First-principles data

1. spinel Ni3Se4: PBEsol Poisson's ratio νH in the Hill approximation 0.360, longitudinal sound velocity vl (polycrystalline) 4.808 km s⁻¹, transverse sound velocity vt of the polycrystalline aggregate 2.249 km s⁻¹, Debye temperature ΘD from the average sound velocity 293.3 K
2. La2Cu3AlSn4 (P-4m2): r²SCAN cell volume per atom 22.1 Å3/atom